{"formula": "bare Cu(111) surface", "case": "reaction Ru(EtCp)(dmpd) → C14H19Ru* + H* (by C-H scission; Ru(EtCp)(dmpd) = (2,4-dimethylpentadienyl)(ethylcyclopentadienyl)ruthenium) at a full inhibitor layer of acetylacetone (enol) (bound by Hacac → C5H7O2* + ½ H2; 2.7 per nm²), 1.48 nm² cell", "xc": "r2SCAN+rVV10", "remark": "an unconfirmed saddle; the inhibitors move aside, over an unknown barrier", "Bader charge on the reacting Cu atom in the transition state [e]": 0.19, "Bader charge on the reacting C atom in the transition state [e]": -0.24, "Bader charge on the reacting H atom in the transition state [e]": -0.07}
{"formula": "Cu native-oxide surrogate, Cu₂O(100) with 5.6 bridging OH per square nanometer", "case": "reaction Ru(EtCp)2 → C14H17Ru* + H* (by C-H scission, and then H2O leaves to the gas; Ru(EtCp)2 = bis(ethylcyclopentadienyl)ruthenium) at a full inhibitor layer of 3-hexyne (bound by hexyne + H* → C6H11*; 2.8 per nm²), less one molecule per cell,, 1.43 nm² cell", "xc": "r2SCAN+rVV10", "Bader charge on the reacting Cu atom in the transition state [e]": 0.56, "Bader charge on the reacting O atom in the transition state [e]": -1.18, "Bader charge on the reacting C atom in the transition state [e]": -0.43, "Bader charge on the reacting H atom in the transition state [e]": 0.47}
{"formula": "amorphous SiO2 with 4.1 OH per nm²", "case": "reaction O-H* + Cu(dmap)2 → O-Cu(dmap)* + Hdmap (Cu(dmap)2 = bis(1-dimethylamino-2-propoxo)copper) at a full inhibitor layer of (dimethylamino)trimethylsilane (bound by SiMe3(NMe2) + H* → SiC3H9* + C2H7N; 2.8 per nm²), less one molecule per cell,, 1.45 nm² cell", "xc": "r2SCAN+rVV10", "remark": "an unconfirmed saddle; one patch of a glass that a learned potential made; the slab has a lower form", "Bader charge on the reacting Cu atom in the transition state [e]": 1.12}